Computed values

PBEsol on HSE06 geometries predicts that Sc on the Hf site (ScHf) in HfSiO4 in I41/amd, tetragonal (charge +1, spin 1, about C1 symmetry) (remark: a lower, rearranged state exists) has a total spin population on the Hf atoms of -0.03 electrons, a total spin population on the O atoms of 2.06 electrons, a total spin population on the Sc atoms of -0.01 electrons and a total spin population on the Si atoms of -0.02 electrons.

HSE06 predicts that the S–Ta complex (SO–TaHf) in m-HfO2 (charge 0, spin 1/2, on the O site with 3 Hf at a mean 2.08 Å, about C1 symmetry) has a total spin population on the Hf atoms of 0.07 electrons, a total spin population on the O atoms of 0.23 electrons, a total spin population on the S atoms of 0.03 electrons and a total spin population on the Ta atoms of 0.67 electrons.

PBEsol on HSE06 geometries predicts that N on O's site next to Y on Zr's site in HfZrO4 in Pc (polar orthorhombic phase, Hf and Zr in alternate (001) planes, charge +1, spin 1/2, on the O site with 2 Hf and 1 Zr at a mean 2.11 Å, about C1 symmetry) has a total spin population on the Hf atoms of 0.01 electrons, a total spin population on the N atoms of 0.60 electrons, a total spin population on the O atoms of 0.36 electrons, a total spin population on the Y atoms of 0.02 electrons and a total spin population on the Zr atoms of 0.01 electrons.

r2SCAN on HSE06 geometries predicts that the Hf–Na complex (Hf_Si–Na_i) in low quartz (SiO2) (charge 0, spin 1/2, about C1 symmetry) (remark: this charge is never the stable one) has a total spin population on the Hf atoms of 0.56 electrons, a total spin population on the Na atoms of 0.01 electrons, a total spin population on the O atoms of 0.40 electrons and a total spin population on the Si atoms of 0.04 electrons.